crystal, symmetry, system, functional, density of states N(E) averaged over approximately E_F ± 0.4 eV [states/eV per atom]
Heusler Ga2RhLi, -, "neutral v_Li center, 64-atom supercell", r2SCAN, 0.353
TaNb2MoAs8, Pm, -, LDA, 0.344
AlB3N3As, Pm, "neutral v_N center (site 1 of 3), 32-atom supercell", AM05, 0.129
W5Nb2Ta, I4/mmm, -, PBEsol, 0.508